First-principles data

scalar-relativistic r2SCAN run on an isolated pair of neutral Sn and La atoms, lowest electronic state found, the interaction energy over the bare nuclei's repulsion (remark: not checked against measurements; r2SCAN's free La atom has a configuration that isn't the lowest in CCSD(T)) finished: screening function at an interatomic distance of 1.2 Å = 0.00401, screening function at an interatomic distance of 1.3 Å = 0.00300, screening function at an interatomic distance of 1.4 Å = 0.00225, screening function at an interatomic distance of 1.5 Å = 0.00167, screening function at an interatomic distance of 1.6 Å = 0.00122, screening function at an interatomic distance of 1.8 Å = 0.000607
scalar-relativistic r2SCAN run on isolated neutral Sc–Br diatomic system, lowest state found, V(r)/(Z_1Z_2e²/4πε_0r) (remark: not checked against measurements) finished: screening function at an interatomic distance of 2 Å = -0.000483, screening function at an interatomic distance of 2.2 Å = -0.000844
scalar-relativistic r2SCAN run on isolated neutral H–Zr diatomic system, lowest state found, V(r)/(Z_1Z_2e²/4πε_0r) (remark: not checked against measurements; r2SCAN's free Zr atom has a configuration that isn't the lowest in CCSD(T)) finished: screening function at an interatomic distance of 0.4 Å = 0.137, screening function at an interatomic distance of 0.45 Å = 0.115, screening function at an interatomic distance of 0.5 Å = 0.0968, screening function at an interatomic distance of 0.6 Å = 0.0676, screening function at an interatomic distance of 0.7 Å = 0.0472, screening function at an interatomic distance of 0.8 Å = 0.0329
scalar-relativistic r2SCAN run on isolated neutral Cr–Ru diatomic system, lowest state found, V(r)/(Z_1Z_2e²/4πε_0r) (remark: not checked against measurements) finished: screening function at an interatomic distance of 2 Å = -0.000218